{"formula": "stannite Cu₂ZnSiTe₄", "sg": "#121", "case": "Li on the Zn site, at the allowed chemical potentials that minimize its formation energy", "xc": "r²SCAN+rVV10 with HSE06 band edges", "formation energy with Fermi level at valence band top (charge 0) [eV]": 0.42, "formation energy with Fermi level at valence band top (charge -1) [eV]": 0.46}
{"formula": "Ba4In2Te2S5", "sg": "P4/mbm", "case": "(100) surface, ending in Ba (out of BaS2) over Te, 2 S (out of BaS2) and Ba2In2S", "xc": "r²SCAN+rVV10", "tensile surface stress averaged over directions [N/m]": 0.4}
{"formula": "BaMg12", "sg": "I4/mmm", "case": "(101) surface, ending in BaMg4 over Mg", "xc": "DFT (r2SCAN)", "work function [eV]": 3.2}
{"formula": "Ni₃Ge₀.₂₅Sn₀.₇₅", "sg": "#221", "case": "configurationally random alloy", "xc": "DFT (r2SCAN)", "mixing energy [meV/atom]": 10.6, "interaction parameter [eV per shared site]": 0.226, "density [g/cm³]": 9.66, "volume above Vegard's law [%]": 0.2}
{"formula": "Ag₂MnCl₆", "sg": "#148", "xc": "r²SCAN+U+rVV10", "net magnetic moment [μB per atom]": 0.3}
{"formula": "β-vanadium pentoxide", "case": "neutral O vacancy, Wyckoff 2e, x = 0.68, y = 0.25, z = 0.0, oxygen-rich growth conditions", "xc": "r²SCAN+rVV10", "unrelaxed formation energy [eV]": 3.37}
{"formula": "MgHgSn₂P₄", "sg": "#82", "case": "H in an interstitial position", "xc": "hybrid DFT (HSE06)", "remark": "further charges may be stable", "transition level above valence band (+1/-1) [eV]": 1.32, "transition level below conduction band (+1/-1) [eV]": 0.03}
{"formula": "Sr6Al7O16F", "sg": "I-42d", "case": "O on F's site", "xc": "r²SCAN with HSE06 band edges", "remark": "further charges may be stable", "unpaired electrons (charge 0)": 1, "unpaired electrons (charge -1)": 0.00}